Relaxed structures from a DFT study of Ca on Y's site next to a vacancy of O in Y2O3 (Ia-3); on the Y site with 6 O at a mean 2.28 Å

They can include metastable forms, forms that only their symmetry keeps from distorting, and reference structures, such as a clean host or a free molecule. Many lattices were held, and may come from another functional. Learned potentials proposed many of the starting structures, and made any amorphous part.

A supercell with the defect (1 Ca, 95 O and 63 Y atoms, net moment 1 μB), relaxed in HSE06:
159
Lattice="0 -10.6089 -10.6089 -10.6089 10.6089 0 10.6089 0 -10.6089" pbc="T T T"
O 6.792 -6.684 -20.173
O 9.563 -9.121 -19.836
O 1.377 -1.045 -19.746
Y 7.606 -5.298 -18.564
Y -2.308 0.003 -18.564
Y 5.305 -2.651 -18.211
Y -0.003 2.653 -18.212
O 9.232 -6.34 -17.397
O 3.921 -4.261 -17.401
O 1.379 1.045 -17.408
O 6.351 -6.795 -17.294
O 1.045 -3.806 -17.298
O -1.049 -1.487 -17.298
O 6.791 -3.926 -16.955
O 3.808 -1.378 -16.958
O -1.491 1.383 -16.96
Y 7.956 -7.609 -15.916
Y 5.298 -5.307 -15.916
Y 2.652 -2.999 -15.913
Y -2.651 -2.305 -15.912
Y -5.311 -0.001 -15.903
Y 0 -0.002 -15.914
Y 2.654 2.303 -15.913
O 3.815 -6.689 -14.867
O 9.106 -3.953 -14.851
O -1.494 -3.923 -14.867
O 1.488 -1.379 -14.872
O -3.813 1.378 -14.873
O 4.261 -3.816 -14.532
O -4.258 -1.494 -14.533
O 6.344 -1.484 -14.529
O 1.044 1.489 -14.537
O -1.04 3.813 -14.534
O 3.941 -9.567 -14.405
O 6.685 -6.354 -14.425
O 1.381 -4.256 -14.421
O -1.381 -1.045 -14.428
O 3.924 1.049 -14.423
Y 5.308 -7.954 -13.61
Y 0.001 -2.652 -13.61
Y -2.301 -5.307 -13.262
Y 3 -5.308 -13.265
Y -2.999 0 -13.262
Y 2.305 -0.001 -13.262
Y 7.62 -0.011 -13.264
Y -2.323 5.281 -13.256
Y 0.003 -7.958 -12.92
Y -5.302 -2.647 -12.913
Y 5.302 -2.65 -12.914
Y 0.002 2.649 -12.915
O 1.383 -6.352 -12.095
O -3.925 -4.26 -12.103
O 6.682 -4.263 -12.093
O -6.674 -1.031 -12.079
O 3.924 -1.044 -12.097
O -1.379 1.045 -12.111
O 1.375 4.276 -12.11
O 4.263 -6.796 -11.985
O -1.042 -3.818 -11.992
O 1.05 -1.491 -11.995
O -4.258 1.487 -11.99
O 6.348 1.49 -11.986
O 4.255 3.824 -11.992
O -1.06 6.787 -11.973
O -1.49 -6.685 -11.654
O 3.815 -3.926 -11.653
O -3.814 -1.384 -11.656
O 1.495 1.387 -11.661
O -1.49 3.921 -11.653
O 1.493 -9.216 -11.605
O 6.793 -1.382 -11.648
Y 2.659 -7.592 -10.593
Y -5.302 -5.303 -10.606
Y -0.002 -5.301 -10.611
Y 5.302 -5.305 -10.609
Y -2.648 -3.003 -10.611
Y -7.954 -2.301 -10.614
Y 2.651 -2.304 -10.606
Y -5.289 -0.002 -10.596
Y 0.001 -0.001 -10.612
Y 5.301 0.002 -10.607
Y 10.594 0.003 -10.606
Y -2.649 2.299 -10.609
Y 7.954 2.307 -10.611
Y 2.653 3.003 -10.608
Y -0.003 5.291 -10.594
Y -2.671 7.609 -10.597
O 1.493 -3.93 -9.566
O -1.482 -1.384 -9.591
O -6.789 1.383 -9.566
O 3.812 1.385 -9.565
O -3.812 3.926 -9.566
O 1.485 6.689 -9.574
O -1.494 9.229 -9.568
O -1.037 1.489 -9.253
O 1.042 -6.791 -9.22
O -4.261 -3.812 -9.228
O -6.355 -1.494 -9.227
O 4.261 -1.489 -9.221
O 1.045 3.823 -9.235
O -4.268 6.798 -9.223
O -1.381 -4.264 -9.121
O 1.379 -1.047 -9.124
O -3.924 1.046 -9.123
O 6.685 1.046 -9.118
O -6.683 4.264 -9.111
O 3.923 4.263 -9.118
O -1.385 6.353 -9.119
Y -0.012 -2.64 -8.298
Y -5.297 2.648 -8.304
Y 5.302 2.65 -8.3
Y -0.001 7.957 -8.307
Y 2.292 -5.312 -7.967
Y -7.609 0.001 -7.959
Y -2.305 -0.009 -7.957
Y -3 5.304 -7.954
Y 2.302 5.305 -7.953
Y 2.978 0.014 -7.949
Y -0.009 2.647 -7.615
Y -5.298 7.964 -7.614
O -3.941 -1.041 -6.793
O 1.399 1.106 -6.839
O -1.382 4.288 -6.79
O -6.682 6.34 -6.789
O -3.934 9.563 -6.796
O 1.061 -3.818 -6.683
O -1.103 -1.535 -6.718
O -6.351 1.492 -6.687
O 4.272 1.477 -6.678
O -4.261 3.817 -6.686
O -1.559 1.428 -6.426
O 3.783 -1.394 -6.325
O -9.124 3.928 -6.34
O 1.489 3.939 -6.342
O -3.818 6.686 -6.35
Y -7.894 7.535 -5.353
Y -0.007 -5.298 -5.303
Y -2.638 -2.303 -5.305
Y -5.3 -0.001 -5.304
Ca -0.091 0.077 -5.344
Y 2.629 2.288 -5.308
Y -2.648 2.996 -5.317
Y -5.281 5.286 -5.296
Y 0.001 5.306 -5.308
O -3.808 1.378 -4.254
O -6.799 3.929 -4.259
O 1.109 1.465 -3.868
O -1.036 3.806 -3.927
O -6.334 6.779 -3.933
O -1.369 -1.115 -3.757
O -3.924 4.257 -3.809
O -9.221 6.439 -3.821
Y -5.302 2.647 -2.997
Y -0.078 -2.694 -2.935
Y 2.349 0.098 -2.561
Y -7.607 5.312 -2.648
O -1.377 1.049 -1.487
O -9.547 9.147 -1.441
O -6.793 6.692 -1.05
